First-principles data

amorphous Si53Na25La12Ca10 oxide was studied in r²SCAN+rVV10 (remark: a learned potential made the glass), where its gravimetric density equals 3.155 g/cc, its Young's modulus E equals 64.4 GPa, its avg. CN of cations equals 4.99, its avg. bond length equals 2.094 Å and its energy of formation from the elements equals -3.02 eV per atom. non-crystalline SiLaON (32.5 at.% Si, 9.7 at.% La, 13.9 at.% O and 43.9 at.% N) was studied in r²SCAN+rVV10 (remark: a learned potential made the glass), where its gravimetric density equals 3.928 g/cc, its Young's modulus E equals 140 GPa, its avg. CN of cations equals 4.68, its avg. bond length equals 2.030 Å and its energy of formation from the elements equals -1.71 eV per atom. Within r²SCAN+rVV10, non-crystalline gallium zinc tin indium oxide (Ga0.36Zn0.25Sn0.21In0.18O1.48) (remark: a learned potential made the glass) is found to have a gravimetric density of 6.046 g/cc, a Young's modulus E of 115 GPa, an avg. CN of cations of 5.05, an avg. bond length of 2.018 Å and an energy of formation from the elements of -1.82 eV per atom. amorphous Si90La10 oxide was studied in a learned potential, where its specific mass equals 2.578 g/cc, its atomic number density equals 65.07 atoms/nm³ and its cation coordination number (average) equals 4.227. a-Mo7Co3 was studied in r2SCAN (remark: a learned potential made the glass), where its gravimetric density equals 9.812 g/cc, its ⟨CN⟩ equals 12.7, its avg. bond length equals 2.762 Å and its energy of formation from the elements equals 0.290 eV per atom. non-crystalline Te-Ge-Sb (32 at.% Ge and 10 at.% Sb, balance Te) was studied in a learned potential, where its specific mass equals 5.668 g/cc, its atomic number density equals 31.19 atoms/nm³ and its ⟨r⟩ equals 3.085. Within r²SCAN+rVV10, amorphous Zn45Ge26In18Ga11 oxide (remark: a learned potential made the glass) is found to have a gravimetric density of 5.430 g/cc, a Young's modulus E of 85.0 GPa, an avg. CN of cations of 4.59, an avg. bond length of 1.967 Å and an energy of formation from the elements of -1.72 eV per atom. amorphous Ge70Ta15Ti15 oxide was studied in r²SCAN+rVV10 (remark: a learned potential made the glass), where its gravimetric density equals 4.398 g/cc, its Young's modulus E equals 58.1 GPa, its avg. CN of cations equals 4.43, its avg. bond length equals 1.801 Å and its energy of formation from the elements equals -2.15 eV per atom. Within r²SCAN+rVV10, non-crystalline Se-Ga-Te-Ge (23 at.% Ga, 14 at.% Te and 7 at.% Ge, balance Se) (remark: a learned potential made the glass) is found to have a gravimetric density of 4.755 g/cc, a Young's modulus E of 23.5 GPa, a ⟨CN⟩ of 2.81, an avg. bond length of 2.458 Å and an energy of formation from the elements of -0.349 eV per atom. non-crystalline hafnium tantalum lanthanum silicon oxide (Hf0.54Ta0.25La0.14Si0.07O2.055) was studied in r²SCAN+rVV10 (remark: a learned potential made the glass), where its gravimetric density equals 8.123 g/cc, its Young's modulus E equals 112 GPa, its avg. CN of cations equals 6.20, its avg. bond length equals 2.124 Å and its energy of formation from the elements equals -3.51 eV per atom. Within r²SCAN+rVV10, amorphous Si71Al17Na12 oxide (remark: a learned potential made the glass) is found to have a gravimetric density of 2.327 g/cc, a Young's modulus E of 69.3 GPa, an avg. CN of cations of 4.16, an avg. bond length of 1.766 Å and an energy of formation from the elements of -2.97 eV per atom. Within r²SCAN+rVV10, non-crystalline Al-Lu-Y-O (cation ratio Al:Lu:Y = 66:20:14) (remark: a learned potential made the glass) is found to have a gravimetric density of 4.851 g/cc, a Young's modulus E of 122 GPa, an avg. CN of cations of 5.02, an avg. bond length of 1.994 Å and an energy of formation from the elements of -3.42 eV per atom.